Compound & Symmetry & Case & Method & Result \\
\hline
Y3Fe4Ga4 & I-42m & neutral Ga antisite on the Fe site (Ga_Fe), 33 atoms per supercell & hybrid DFT (HSE06) & density of electronic states g(E) within roughly 0.4 eV on either side of the Fermi level 0.319 states/eV per atom; spin polarization ratio near the Fermi energy -14.62 %; highest spin magnetic moment among all atomic sites 2.999 Bohr magnetons \\
CsCl-type TiRu & - & Nb-for-Ti substitution (Nb_Ti), 1/16 substitution & r2SCAN+D3(BJ) & density of electronic states g(E) within roughly 0.4 eV on either side of the Fermi level 0.297 states/eV per atom \\
Rh2Si & Pnma & - & hybrid DFT (HSE06) & density of electronic states g(E) within roughly 0.4 eV on either side of the Fermi level 0.491 states/eV per atom \\
MoSi7C8 & I-4m2 & neutral C vacancy (V_C) (next to 1 Mo and 3 Si), 32 atoms per supercell & DFT-PBEsol & density of electronic states g(E) within roughly 0.4 eV on either side of the Fermi level 0.222 states/eV per atom; spin polarization ratio near the Fermi energy 11.80 %; total spin magnetic moment of the cell 1.836 Bohr magnetons; highest spin magnetic moment among all atomic sites 0.647 Bohr magnetons \\
NbV5C4 & P4/m & - & DFT-PBEsol & density of electronic states g(E) within roughly 0.4 eV on either side of the Fermi level 0.544 states/eV per atom; aggregate Young's modulus Y (VRH) 413.6 GPa; maximum zone-centre vibrational frequency of the computational cell 629.1 cm⁻¹; energy of mixing ΔE_mix (reference states: Nb3C2 and V3C2, both in space group P4/mbm) 97.80 meV/atom \\
LiMgPtSb & F-43m & - & DFT (r2SCAN) & density of electronic states g(E) within roughly 0.4 eV on either side of the Fermi level 0.110 states/eV per atom \\
YTiNbIr2 & I-4m2 & Ni-for-Ir substitution (Ni_Ir), 1/10 substitution & BEEF-vdW & density of electronic states g(E) within roughly 0.4 eV on either side of the Fermi level 0.717 states/eV per atom \\
Ba2ZrTaO6 & Fm-3m & - & DFT (LDA) & density of electronic states g(E) within roughly 0.4 eV on either side of the Fermi level 0.191 states/eV per atom \\
Cr6InSi & Pm-3 & - & SCAN & density of electronic states g(E) within roughly 0.4 eV on either side of the Fermi level 0.670 states/eV per atom \\
Ta4AlC3 MAX phase & - & Au-for-Ta substitution (Au_Ta) (6-fold site), doped with 12.5% gold & DFT (r2SCAN) & density of electronic states g(E) within roughly 0.4 eV on either side of the Fermi level 0.309 states/eV per atom \\
Ti3Se & Pm-3n & - & DFT (r2SCAN) & density of electronic states g(E) within roughly 0.4 eV on either side of the Fermi level 1.235 states/eV per atom \\
Nb3Mo3AgAl & R3 & Re-for-Mo substitution (Re_Mo), doped with 8.33% rhenium & DFT-PBEsol & density of electronic states g(E) within roughly 0.4 eV on either side of the Fermi level 1.007 states/eV per atom \\